DFT results

HSE06 run on PdF4 (Fdd2), interstitial F finished: ε(+1/0) − E_v = 0.64 eV, E_c − ε(+1/0) = 2.34 eV, ε(0/-1) − E_v = 2.31 eV, E_c − ε(0/-1) = 0.67 eV
r²SCAN run on Sr4Mg3Ag(1 0 0) surface (#123), terminated by a half layer of Sr over Mg3Ag finished: work function φ = 2.7 eV
r2SCAN with HSE06 band edges run on KLiYF5 (#14), H interstitial finished: ε(+1/-1) − E_v = 6.17 eV, E_c − ε(+1/-1) = 3.39 eV
HSE06 run on AsS (#60), S-site P, crystallographic site 8d, x/a = 0.12, y/b = 0.07, z/c = 0.67 finished: ε(+1/-1) − E_v = 0.19 eV, E_c − ε(+1/-1) = 1.02 eV
r2SCAN with HSE06 band edges run on LiPrO2 (#14), Pr antisite on the Li site (remark: further charges may be stable) finished: emission bandwidth at 300 K for hole capture by a center of charge +1 = 0.57 eV
DD-RSH-CAM run on anatase TiO2 (#141), Ag interstitial (remark: further charges may be stable) finished: emission bandwidth at 300 K for hole capture by a center of charge +1 = 0.69 eV
r²SCAN run on antiperovskite MgNi3C(1 1 0) surface, terminated by a half layer of Ni over MgNiC finished: work function φ = 4.4 eV
r2SCAN+rVV10 run on HIO3 (P212121), neutral I vacancy, I-rich finished: unrelaxed E_form = 8.92 eV, ΔM_tot = 1 Bohr magnetons